First-principles data

orthorhombic IrNiLa (013) surface (Imma), no spin / DFT (r2SCAN) / surface energy: 1.41 J/m2
tetragonal Ga$_6$Ag$_5$O$_{12}$ (105) surface (I$\bar{4}$) / DFT (r2SCAN) / surface energy: 0.98 J/m2
rhombohedral Sb$_7$Te (10$\bar{1}$4) surface (R$\bar{3}$m) / r2SCAN+rVV10 / surface energy: 0.31 J/m2
hexagonal Hf$_7$N (10$\bar{1}$1) surface (P6$_3$/mmc) / DFT (r2SCAN) / surface energy: 2.08 J/m2